Sn2Pb2S2TeSe in Pm (-1.2% uniaxial strain along [100]) was studied in evGW0@r2SCAN, where its calculated bandgap equals 1.12 eV.
Within HISS, ZnBAlS4 in I-4 is found to have a calculated bandgap of 4.52 eV.